Computed values

- Ge$_{2}$N$_{2}$S [I4/mmm]: PBEsol lowest zone-centre optic mode frequency (negative when imaginary) -205.6 cm⁻¹
- Cu$_{3}$Hg$_{2}$Ag [P-3m1]: HSE06 bulk modulus 96 GPa
- CeOHI [R-3m]: rVV10 hole effective mass (harmonic mean over directions) 1.546 mₑ, shear modulus (VRH average) 23.19 GPa, Hill-averaged Young's modulus 59.25 GPa, stiffness matrix element C11 130.2 GPa, stiffness matrix element C12 32.61 GPa
- RhCo$_{3}$ [Pm-3m]: HSE06 formation energy from the elements -0.23 eV/atom
- Ru$_{5}$NiFe$_{2}$ [I4/mmm]: r2SCAN volume 12.3 Å3/atom
- VZn$_{4}$PN$_{6}$ [Cm]: PBEsol volume 10.9 Å3/atom
- CdSn$_{3}$SSe$_{3}$ [R3m]: LDA volume 24.1 Å3/atom
- AlGa$_{2}$Y$_{4}$ [R-3m]: r2SCAN electronic DOS in a window of about ±0.2 eV centered on the Fermi energy 0.850 states/eV per atom